1. LaThN₂Br [P2/m]: r²SCAN+rVV10 share of the heat-carrying phonons' scattering that is by four-phonon collisions at 300 K by the Boltzmann equation in r2SCAN 9 %, lattice thermal conductivity in its best direction at 300 K by the Boltzmann equation in r2SCAN 10.65 W/(m K)
2. RaMo₃S₃ [P6₃/m]: r²SCAN+rVV10 formation energy -1.06 eV/atom
3. Sn2ClF3 [P213]: r²SCAN+rVV10 net magnetic moment 0.00 μB/atom
4. CaSb₂Se₂S₂ [R-3m]: DFT-HSE06 calculated least direct gap 1.01 eV
5. LaCoSi3 [I4mm]: DFT-r2SCAN resistivity at 300 K of a square wire 8 nm wide in r2SCAN 43.7 μΩ cm
6. Sc₃BSe₆ [P6₃/m], element: B: a learned potential, harmonic, on a structure that the potential relaxed and DFT didn't lowest optical phonon at Γ (negative if imaginary) by a learned potential 48 cm⁻¹, highest phonon at Γ without the LO shift by a learned potential 738 cm⁻¹, lowest phonon among the waves that double the cell (negative if imaginary) by a learned potential 27 cm⁻¹, most imaginary phonon (negative, or 0 if there is none) by a learned potential 0 cm⁻¹, top of the phonon spectrum by a learned potential 741 cm⁻¹, mean phonon frequency by a learned potential 206 cm⁻¹
7. sodium bismuth fluoride [R-3m]: DFT-r2SCAN static dielectric constant 20.0
8. Pd₃Ag₅Cd₈ [Pmm2]: DFT-r2SCAN density 10.14 g/cm³, energy above competing phases 2 meV/atom, cohesive energy 2.41 eV/atom, states at Fermi level 0.29 per eV per atom